compound & symmetry & method & E_f [eV atom⁻¹] \\
\hline
TiNbMo3Al3 & Pmm2 & GGA-PBEsol & -0.21 \\